{"formula": "Cu₄Si₄As₄SeS₃", "sg": "R3m", "xc": "HSE", "magnetization M [μB/atom]": 0.00}
{"formula": "NbKTeO₆", "sg": "Ima2", "xc": "r²SCAN", "magnetization M [μB/atom]": 0.00}
{"formula": "La5Sn3C", "sg": "P63/mcm", "xc": "r²SCAN", "magnetization M [μB/atom]": 0.10}
{"formula": "Na3Nb2O4", "sg": "P-3m1", "xc": "r2SCAN+rVV10", "magnetization M [μB/atom]": 0.00}
{"formula": "PdHg₇Ag₁₆Ge₈S₃₂", "sg": "P1", "xc": "r2SCANh", "magnetization M [μB/atom]": 0.00}
{"formula": "Mo₄TaZr₃C₈", "sg": "P6₃/mmc", "xc": "r²SCAN", "magnetization M [μB/atom]": 0.00}
{"formula": "Al₁₃Fe₃", "sg": "R3c", "xc": "r²SCAN", "magnetization M [μB/atom]": 0.00}
{"formula": "SrLa12Sn2TcO24", "sg": "P1", "xc": "r²SCAN", "remark": "the magnetic order is undecided", "magnetization M [μB/atom]": 0.07}
{"formula": "Zr₃HfC₂", "sg": "P3̄m1", "xc": "r²SCAN", "magnetization M [μB/atom]": 0.00}
{"formula": "Sn₂HfPtPb₂O₁₂", "sg": "P2/c", "xc": "r2SCAN+rVV10", "magnetization M [μB/atom]": 0.00}
{"formula": "CuNb₃", "sg": "P4/nmm", "xc": "r²SCAN", "magnetization M [μB/atom]": 0.00}
{"formula": "PaBO₄", "sg": "I4₁/a", "xc": "r²SCAN", "magnetization M [μB/atom]": 0.00}